DFT results

With PBEsol, we obtain for the Re(0001) surface (P6₃/mmc) (slab thickness = 11.2 Å) a work function of 4.8 eV. As measured, Re (hcp, P63/mmc) has a work function of 5.5 eV ((0001) face, highest reported value).
With HSE06@PBE, we obtain for the GaAl₂P₃(112̄0) surface (P3m1) (slab thickness = 3.9 Å) a calculated smallest direct gap of 3.038 eV.
Calculations on P substituting for N (site 2 of 3) in HfTi3N4 (Pmmm) (12.5% P) with PBEsol yield a lattice constant a of 3.073 Å, a lattice constant b of 4.453 Å, a lattice constant c of 6.227 Å, a mean distance from the doped site to its 6 nearest neighbours of 2.370 Å and a change in volume per atom of 7.652 %.
With LDA, we obtain for a sheet of ScGe2SbS5 (P3m1) (2 layers) (remark: doubtful) a work function of 6.7 eV.
With HSE06@PBE, we obtain for the SnSiO₄(100) surface (P4̄2₁m) (slab thickness = 6.7 Å) a calculated band gap of 3.8 eV.
Calculations on the w-BN(112̄0) surface (slab thickness = 5.1 Å) with PBE yield a mean distance to the nearest neighbour of 1.466 Å, a distance between the film's outermost nuclei of 3.735 Å and a shortest distance between two atoms of 1.421 Å.
With LDA, we obtain for Cd₄STe₃ (Pmm2) a shear modulus (Hill average) of 15.68 GPa, a Young's modulus (Hill average) of 42.59 GPa, a highest zone-centre vibration of the computed cell of 266.3 cm⁻¹, a Poisson's ratio (Hill average) of 0.358, a longitudinal speed of sound in a polycrystal of 3.479 km/s and a transverse speed of sound in a polycrystal of 1.635 km/s.
Calculations on the HfZrAs₄(100) surface (Pmn2₁) (slab thickness = 3.7 Å) with PBEsol (remark: doubtful) yield a density of states within about 0.2 eV of the Fermi level of 0.225 states/eV per atom.